DFT results

- interstitial H in a stack of orthorhombic Hf0.5Zr0.5O2 between W(001) electrodes with 6.0 more O per nm², in the electrode's outer plane at interface 1, 7.5×10¹³ per cm²: PBEsol (remark: one site in one model; only its sign was checked against measurements) shift in electron barrier height (positive if the EWF increases) -0.01 eV